Simulation summary

crystal, symmetry, method, result
K5AgP2, P63/mmc, r2SCAN+rVV10, energy above hull 3 meV/atom; cohesive energy 2.26 eV/atom; density 2.37 g/cm³
LaMg3Ir, P21/m, r²SCAN, permittivity at 633 nm (ε1) -7.1; permittivity at 633 nm (ε2) 19
Mn3Fe, P4/mmm, r²SCAN, permittivity at 633 nm (ε1) -3.1; permittivity at 633 nm (ε2) 36
RbCa(NH2)3, C2/c, r²SCAN, distance to the next valence band 0.42 eV